Simulation summary

Sc₂O₃ model cluster Sc(OH)₂(H₂O)-OSc(OH)₂(H₂O) at the first transition state of its scandium–oxygen bond cleavage by HCl in aqueous medium, 3 further explicit waters, etchant at 1 mol/L, its parts already together, a path on which the metal first binds the new group; at this point: Sc-Cl forms
functional: B3LYP-D4/C-PCM
length of the Sc–O bond to the leaving group: 2.081 Å
magnitude of the unstable-mode frequency: 45 cm⁻¹
length of the forming Sc–Cl bond: 3.773 Å
angle of the bond being formed to the leaving-group bond: 85 degrees